Computed values

With Stillinger-Weber (force field), we obtain for ordered Hg0.6Zn0.4Se0.2Te0.8 [Cm] a Hill-averaged shear modulus G_H of 17.51 GPa, a VRH Young's modulus of 46.96 GPa, a Voigt-Reuss-Hill Poisson ratio ν_VRH of 0.341, a longitudinal sound velocity v_l (polycrystalline) of 3.163 km s⁻¹, a transverse elastic wave velocity in the polycrystal of 1.552 km s⁻¹ and an elastic Debye temperature θ_D of 166.6 K.